Substitutional Al on the Si site at a pure-edge threading dislocation (b = a) in SiC (silicon carbide) in P63mc (4H form, slip vector 1/3⟨11-20⟩ on (1-100), line sense along [0001], best core structure found by energy, defect repeat distance along the line 10.1 Å) was studied in DFT (r2SCAN) (remark: this method missed its lab check in Si; may not be converged with the cell's size; a better reconstructed core would probably bind less), where its segregation energy to the dislocation for charge state -1, sign chosen so that positive means attraction equals 1.26 eV and its segregation energy to the dislocation for charge state 0, sign chosen so that positive means attraction equals 2.19 eV.

Within DFT (r2SCAN), Fe interstitial at the 90° Shockley partial dislocation in Si (silicon) in Fd-3m (Burgers vector 1/6⟨112⟩, line along ⟨110⟩, glide plane (111), core structure: glide set, with the double-period reconstruction, one defect per 15.4 Å of line) (remark: this method missed its lab check) is found to have a segregation energy to the dislocation with E_F at VBM + 0.07 eV, sign chosen so that positive means attraction of 0.20 eV and a segregation energy to the dislocation with E_F at VBM + 0.59 eV, sign chosen so that positive means attraction of 0.22 eV.

Within DFT (r2SCAN), Zn_i at the Ga-terminated core of the 90° Shockley partial in GaAs (gallium arsenide) in F-43m (Burgers vector 1/6⟨112⟩, line along ⟨110⟩, glide plane (111), core structure: glide set, with the double-period reconstruction, one defect per 16.0 Å of line) (remark: this method missed its lab check in Si) is found to have a segregation energy to the dislocation for charge state 0, sign chosen so that positive means attraction of 1.30 eV.

Within DFT (r2SCAN), interstitial F at the threading mixed (a+c) dislocation in GaN in P63mc (Burgers vector 1/3⟨11-23⟩, line along [0001], glide plane (1-100), lowest core structure found, one defect per 10.4 Å of line) (remark: this method missed its lab check in Si; the core shifts or is rebuilt, so it depends on the defects' spacing; may not be converged with the cell's size; the clean core glided as it trapped holes) is found to have a segregation energy to the dislocation with E_F at VBM + 0.5 eV, sign chosen so that positive means attraction of 4.63 eV and a segregation energy to the dislocation with E_F at VBM + 1.99 eV, sign chosen so that positive means attraction of 3.06 eV.

Interstitial N at the 1/2⟨111⟩ screw dislocation in Mo in Im-3m (Burgers vector 1/2⟨111⟩, line along ⟨111⟩, one defect per 8.1 Å of line) was studied in RPBE on PBEsol geometries (remark: the same calculation in r2SCAN missed its lab check in other metals), where its dislocation binding energy E_b (E_b > 0 means attraction) equals 1.34 eV.

C_Ge at the 90° Shockley partial in Ge (germanium) in Fd-3m (Burgers vector 1/6⟨112⟩, line along ⟨110⟩, glide plane (111), core structure: glide set, with the double-period reconstruction, one defect per 16.1 Å of line) was studied in DFT (r2SCAN) (remark: this method missed its lab check in Si), where its segregation energy to the dislocation for charge state 0, sign chosen so that positive means attraction equals 0.78 eV.